DFT results

FeMnN3Si (Cc) by r2SCAN meta-GGA => heat of formation -0.71 eV atom⁻¹
Au2MgTi (Fm-3m) by r2SCAN meta-GGA => heat of formation -0.50 eV atom⁻¹
IrLiS2 (P-3m1) by r2SCAN+rVV10 => heat of formation -0.88 eV atom⁻¹
BaS·2H2O (P4mm) by r2SCAN+rVV10 => heat of formation -1.43 eV atom⁻¹
Ca2Ga2O5 (Ima2) by r2SCAN meta-GGA => heat of formation -2.63 eV atom⁻¹
F6RbV (F-43m) by r2SCAN+rVV10 => heat of formation -3.08 eV atom⁻¹
KNbO6PbTc (P4/nmm) by r2SCAN meta-GGA => heat of formation -2.15 eV atom⁻¹
CsIrS2 (P63/mmc) by r2SCAN meta-GGA => heat of formation -0.80 eV atom⁻¹